First-principles data

| crystal | symmetry | system | theory | remark | quadrupole coupling eQVzz/h of ¹⁴N [MHz] |
|---|---|---|---|---|---|
| wurtzite AlN | P63mc | Sc on Al's site next to Y on Al's site, charge -1, spin 1/2, about C1 symmetry, nucleus: N with 4 Al at 1.87 to 1.93 Å, 3.62 Å from the atom with the most spin | r²SCAN on HSE06 geometries | the sign means little, as η is near 1 | 0.13 |